VTiO$_4$ (Pmc2$_1$), -0.75% equibiaxial strain in (001) / GGA-PBEsol / cell volume per atom 16 Å³/atom
NbNi (Pm$\bar{3}$m) / MACE-MPA-0 (machine-learned potential) (remark: doubtful: the cell is unstable against strain in DFT) / C11 146.3 GPa / C12 197.8 GPa / C44 46.76 GPa
GaCoGe (P4/nmm), +2.4% equibiaxial strain in (001) / LDA / near-Fermi-level density of states (DOS, window half-width ≈ 0.2 eV) 0.664 states/eV per atom / ΔE vs. the undeformed cell 12.49 meV per atom / average of the two in-plane principal stresses (tension taken as positive) 5.590 GPa
Ba2IrO4 (I4/mmm) / HISS+SOC / cell volume per atom 15 Å³/atom
As2SeOBr2 (Pm) / HSE06+D3 / O-site bond length averaged over the 3 nearest neighbours 2.058 Å
Mg$_3$BN$_3$ (P4/mmm), [001] axis strained by +1.5%, remaining dimensions unchanged / evGW0@r2SCAN / theoretical min. direct gap 2.340 eV
PtNi3Cu3Al (R3m) / EAM (force field) / cell volume per atom 12 Å³/atom
Ni$_2$PtIrSi$_5$ (Imm2) / N12 / cell volume per atom 14 Å³/atom
GaCd$_2$AgS$_4$ (Pmn2$_1$), -3.6% [001] uniaxial strain / r²SCAN / maximum distance from Ag to its first-shell neighbors 2.565 Å / mean lateral strain ε$_{lat}$ 1.210 %
theta-Al$_2$O$_3$, +2.25% shear deformation between [100] and [010] / WC / hole effective mass m$_h$* harmonically averaged over directions 3.797 m_e / ΔE vs. the undeformed cell 1.696 meV per atom / shearing stress 2.558 GPa
Al$_2$NP (R3m), -0.8% equibiaxial strain in (10$\bar{1}$0) / rev-vdW-DF2 / ΔE vs. the undeformed cell 1.451 meV per atom / average of the two in-plane principal stresses (tension taken as positive) -1.963 GPa
Nb$_2$SrBa$_3$O$_9$ (P$\bar{3}$m1), +6.75% shear deformation between [0001] and [11$\bar{2}$0] / HSE06 / theoretical bandgap energy 4.3 eV